Simulation summary

| compound | symmetry | system | functional | result | observed |
|---|---|---|---|---|---|
| CsS3Ta | P63mc | - | hybrid DFT (HSE06) | calculated bandgap 1.06 eV | - |
| Br5Rb2Tl2 | Ima2 | - | r²SCAN+rVV10 | bromine 4p band centre (filled states only, Fermi level at zero) -2.53 eV | - |
| Ba2LaO6W | P21/c | - | r²SCAN+U | bandgap pressure coefficient αP -7.5 meV/GPa; calculated volumetric deformation potential of the energy gap 0.97 eV; logarithmic derivative of the magnetic moment with respect to volume 0.41; bulk modulus −V(∂P/∂V) 128 GPa | - |
| BaNiNpSe3 | Cmcm | - | r²SCAN+rVV10 | modulus of the nickel nuclear quadrupole coupling e²Qq/h 13.0 MHz; highest zero-field quadrupole resonance frequency of the Ni nuclei 7.24 MHz | - |
| Ag7Sr2 | R-3m | - | DFT (r2SCAN) | E_form -0.20 eV/atom | - |
| Sn6As2TeSe3 | C2/m | - | r²SCAN+rVV10 | orbital-resolved DOS at EF for Se 4p (eV⁻¹ per Se atom) 0.37 | - |
| AlMo2V3 | P4/mmm | - | DFT (r2SCAN) | real relative permittivity (n² − k²) at 633 nm -3.0; imaginary relative permittivity (2nk) at 633 nm 34 | - |
| GeNb2Se6 | C2/m | - | hybrid DFT (HSE06) | calculated bandgap 0.00 eV | - |
| Ga2Hf3Sb | Pbcm | - | DFT (r2SCAN) | closest Ga–Ga contact distance 2.63 Å; distance between the nearest hafnium and gallium atoms 2.72 Å; distance between the nearest hafnium and antimony atoms 2.92 Å | - |
| Ag3Ba3In | Cmcm | - | DFT (r2SCAN) | bandwidth of hyperbolic dispersion 0.00 eV; mean interband ε″ (800–2500 nm) 35 | - |
| NiO6V2 | P-1 | - | r²SCAN+U | Pugh ratio (K/G) 1.77; longitudinal sound velocity vL 6.59 km/s; transverse sound velocity 3.74 km/s; average sound velocity 4.16 km/s; Debye temp. 560 K; minimum lattice thermal conductivity 1.6 W/m-K | - |
| CuNi6Pt12 | R-3 | - | DFT (r2SCAN) | density of states at the Fermi level with spin-orbit coupling 1.11 per eV per atom; SOC-corrected cohesive energy 4.98 eV/atom | - |
| AcK3O9Os2 | P-3m1 | - | DFT (r2SCAN) | density of states at the Fermi level with spin-orbit coupling 0.29 per eV per atom | - |
| AsBiORu | P4/nmm | - | DFT (r2SCAN) | O-site Vzz -1.56 ×10²¹ V/m²; η of the EFG at O 0.00; modulus of the oxygen nuclear quadrupole coupling e²Qq/h 0.963 MHz; highest zero-field quadrupole resonance frequency of the O nuclei 0.289 MHz | - |
| Ba8Sb5Te | I-4 | - | r²SCAN+rVV10 | ρλ along the worst axis 66.7 ×10⁻¹⁶ Ω m² | - |
| HfLaO11Ta3 | C2 | - | DFT (r2SCAN) | 11 component of the elastic stiffness tensor in Voigt notation 217 GPa; 12 component of the elastic stiffness tensor in Voigt notation 158 GPa; 13 component of the elastic stiffness tensor in Voigt notation 117 GPa; 22 component of the elastic stiffness tensor in Voigt notation 240 GPa; 23 component of the elastic stiffness tensor in Voigt notation 116 GPa; 33 component of the elastic stiffness tensor in Voigt notation 382 GPa | - |
| AuCuZr6 | Pm-3 | - | DFT (r2SCAN) | reflectance (λ = 450 nm) 59 %; reflectance (λ = 550 nm) 68 %; reflectance (λ = 633 nm) 68 %; reflectance (λ = 650 nm) 69 % | - |
| Nb3Ta3Ti | P21/m | - | DFT (r2SCAN) | orbital-resolved DOS at EF for Ti 3d (eV⁻¹ per Ti atom) 1.64; orbital-resolved DOS at EF for Ta 5d (eV⁻¹ per Ta atom) 1.12; orbital-resolved DOS at EF for Nb 4d (eV⁻¹ per Nb atom) 1.21 | - |
| Ir2ScSi | Cmcm | - | DFT (r2SCAN) | DOS at EF 0.64 per eV per atom | - |
| Hg3Mg5 | P63/mcm | - | DFT (r2SCAN) | interband imaginary permittivity ε″ at 0.5 eV 137; interband imaginary permittivity ε″ at 0.75 eV 122; interband imaginary permittivity ε″ at 1 eV 59; interband imaginary permittivity ε″ at 1.25 eV 39; interband imaginary permittivity ε″ at 1.5 eV 30; interband imaginary permittivity ε″ at 2 eV 20 | - |
| LaIrPtAl5 | Imm2 | 193Ir Mössbauer spectrum | DFT (r2SCAN) | Ir isomer shift δ (vs. Ir metal) 1.16 mm/s | - |
| Au9YZn3 | C2/m | - | DFT (r2SCAN) | plasma frequency 5.31 eV; root-mean-square Fermi velocity 7.69 ×10⁵ m/s; ρ·λ 14.2 ×10⁻¹⁶ Ω m²; min. plasma freq. 5.04 eV; ħω_p (max) 5.47 eV; ρλ along the most favorable axis 13.4 ×10⁻¹⁶ Ω m² | - |
| CSi | P63mc | - | hybrid DFT (HSE06) | calculated minimum direct band gap 4.08 eV; calculated Eg (with SOC) 2.87 eV | CSi (3C, F-43m): smallest direct gap = 6.0 eV (298 K); CSi (6H): band gap = 3.0 eV (approximate value) |
| Ba3TiO5 | I4/mcm | - | hybrid DFT (HSE06) | calculated minimum direct band gap 4.17 eV; calculated Eg (with SOC) 4.14 eV | - |
| BaPd2Al | P63/mmc | - | DFT (r2SCAN) | plasma frequency 4.32 eV; root-mean-square Fermi velocity 6.08 ×10⁵ m/s; ρ·λ 17.1 ×10⁻¹⁶ Ω m²; min. plasma freq. 1.95 eV; ħω_p (max) 5.11 eV; ρλ along the most favorable axis 12.7 ×10⁻¹⁶ Ω m² | - |
| PbS2 | Pnnm | - | r²SCAN+rVV10 | energy above hull (E_hull) 109 meV/atom; cohesive energy per atom 3.42 eV/atom; density 5.46 g/cc; formation energy per atom including spin-orbit coupling -0.263 eV/atom | - |
| AuCaGe2Pt | P4/nmm | - | DFT (r2SCAN) | unscreened free-carrier plasma energy ħω_p 5.34 eV; unscreened plasma energy (minimum over polarisation directions) 4.51 eV; lowest plasmon energy ħω_pl 13.71 eV; plasmonic quality factor −ε1/ε2 at 633 nm 0.47; fraction of incident sunlight absorbed by an opaque specimen 37 %; visible transmittance T_vis at a film thickness of 10 nm 35 % | - |
| beta-Cs2I4O11 | - | - | hybrid DFT (HSE06) | calculated minimum direct band gap 4.42 eV; calculated Eg (with SOC) 4.26 eV; calculated smallest same-k valence-to-conduction gap with SOC 4.35 eV | - |
| Bi5MnPr3 | P63/mcm | - | r²SCAN+rVV10 | volume-normalised absorption cross-section of a small spherical particle in water over 400–700 nm 13 μm²/μm³; volume-normalised absorption cross-section of a small spherical particle in water over 700–1350 nm 5.2 μm²/μm³ | - |
| AuI6Li | P-1 | - | r²SCAN+rVV10 | effective hole mass 11° away from the [01−1] direction 0.60 m₀; hole effective mass mh* at 24° from the b* axis 2.4 m₀; hole effective mass at 6° from the a axis 4.6 m₀ | - |
| CaLa3Te6Y2 | C2/m | - | r²SCAN+rVV10 | Ca-site Vzz 0.13 ×10²¹ V/m²; η of the EFG at Ca 0.70; modulus of the calcium nuclear quadrupole coupling e²Qq/h 0.132 MHz; highest zero-field quadrupole resonance frequency of the Ca nuclei 0.027 MHz; Y-site Vzz -0.32 ×10²¹ V/m²; η of the EFG at Y 0.15 | - |
| CaHfSb2 | R-3m | - | r²SCAN+rVV10 | average Bader charge of Ca 1.39 e; average Bader charge of Hf 1.65 e; average Bader charge of Sb -1.52 e | - |